DFT results

Calculations on Ga on Al's site next to interstitial H in wurtzite AlN (P63mc) with PBE0 yield a transition level (+/-) above Ev of 3.59 eV.
Calculations on F at the O position (F_O) in Mg3TeO6 (magnesium orthotellurate) (R3) (Wyckoff site 9b, x = 0.05, y = 0.37, z = 0.28) with HSE06 hybrid DFT yield a donor level (+/0) above Ev of 3.83 eV, a donor ionization energy (+/0) of 1.21 eV, an acceptor ionization energy (0/-) of 4.08 eV and an acceptor level (0/-) below Ec of 0.96 eV.
Calculations on N at the O position (N_O) in rhombohedral lanthanum gallate (R-3c) with r2SCAN with HSE06 band edges yield a no. of unpaired electrons for defect charge +3 of 0.00, a no. of unpaired electrons for defect charge +1 of 0.00, a no. of unpaired electrons for defect charge 0 of 1 and a no. of unpaired electrons for defect charge -1 of 0.00.
Calculations on a calcium divacancy (V_Ca–V_Ca) in α-calcium fluoride with r2SCAN meta-GGA (remark: v_Ca–v_Ca(-3) may not be converged; v_Ca–v_Ca(-4) may not be converged) yield a transition level (3-/4-) above Ev of 2.69 eV.
With HSE06 hybrid DFT, we obtain for the (11-20) surface of BiScO3 (R3c) (ending in O over O and O, from the bulk band edges) an E_vac − E_CBM of 2.84 eV.
Calculations on the (110) surface of CaTiF6 (Fm-3m) (ending in 2 F over CaTiF2) with r2SCAN meta-GGA yield a surface energy of 0.58 J m⁻².
Calculations on the Cu-La pair (Cu_i–La_Al) in α-aluminum oxide (R-3c) with r2SCAN meta-GGA (remark: La_Al–Cu_i(+4) may not be converged) yield a transition level (4+/3+) above Ev of -0.58 eV.
Calculations on the 3R-silver ferrite (01-12) surface (terminated by O over AgFe, from the bulk band edges) with r2SCAN+U yield an E_vac − E_VBM of 5.59 eV.